Computed values

SrPt2AuB [P4mm] | r2SCAN | E_form: -0.63 eV per atom
CdZnSi2As4 [I-42m] | HSE06 | calculated energy gap: 0.56 eV